DFT results

formula, symmetry, case, theory, remark, result
manganese(II) hexafluorotitanate, "P-1, no. 2", -1% biaxial strain in the (010) plane, HSE12s, -, theoretical band gap E_g 4.23 eV
ordered Ga₀.₆Al₀.₄P₀.₈As₀.₂, "R3m, no. 160", -, GFN1-xTB (tight binding), without LO-TO splitting, maximum zone-center phonon frequency (no LO-TO splitting) 401 1/cm